Computed values

With r²SCAN, we obtain for BaIr₂Al₉ (#191) a shear elastic modulus of 61.0 GPa, a modulus of elasticity in tension of 150 GPa, a Poisson's ratio of 0.23, a ρ_calc of 5.45 g/cm3, a bulk modulus −V(∂P/∂V) of 93.2 GPa and an A^U of 0.14.
Calculations on Sr₃Au₄Si₄ (#71) with r²SCAN yield a nearest-neighbour Si–Si distance of 2.37 Å, a shortest Au–Si bond length of 2.48 Å and a shortest Sr–Au bond length of 3.29 Å.
Calculations on Ba₂Au₅Ga₃ (#72) with r²SCAN yield a D(E_F) with spin-orbit interaction of 0.48 per eV per atom.
With r²SCAN, we obtain for Ti₆RhC₄ (#63) a Drude plasma frequency of 2.15 eV, a r.m.s. Fermi speed of 2.66 ×10⁵ m/s, a product of resistivity and mean free path of 31.2 ×10⁻¹⁶ Ω m², a smallest principal plasma frequency of 1.81 eV, a plasma frequency along the direction where it is highest of 2.62 eV and a figure of merit ρλ along the optimal transport axis of 23.4 ×10⁻¹⁶ Ω m².